DFT results

Q: What does rev-vdW-DF2 give for BN [Fmm2]?
A: The heat of formation is -1.4 eV atom⁻¹.
In experiments on BN (phase not stated), the formation enthalpy is -252 kJ/mol (298 K).

Q: What does GGA-PBE give for CoPtOSe [R3m] (under uniaxial strain of +0.75% in the [1-100] direction)?
A: The average volume per atom is 14 A^3/atom.